DFT results

Q: What does RPBE give for diffusion of the interstitial B along the (101)[010] symmetric tilt grain boundary in θ-CuAl2 (remark: not checked against measurements; a lower structure of the clean boundary exists)?
A: The segregation energy from the same defect in bulk CuAl2 (negative if bound) is -0.29 eV.

Q: What does DFT-r2SCAN give for diffusion of the interstitial N along the coincidence interface of Al-terminated θ-CuAl2(001) with Ta-terminated WC-type TaN(0001) (matched at 3:15 surface cells, rotated by 15°, TaN strained by 0.1% and -3.7%) (remark: this method missed its lab check; an idealized interface; some host atoms leave their sites in the lowest form)?
A: The segregation energy from the same defect in bulk CuAl2 (negative if bound) is -0.45 eV.